First-principles data

When CdMg2S3 (I-4m2) is calculated with PET-OMAD-S (machine-learned potential), the V/N is 23 Å3/atom.
We ran HSE12s on InAl2 (R-3m) and found that its V/N is 23 Å3/atom.